DFT results

* Zn/Ti co-substituted AlN in the layered hexagonal phase, kept flat, with cation-site fractions of 16.7% and 16.7%, respectively, clamped to the wurtzite phase's (0001) plane at 0% biaxial strain, one quasi-random Al32Zn8Ti8N48 cell: LDA (remark: not checked against measurements) ΔE relative to the wurtzite film 296.4 meV per formula unit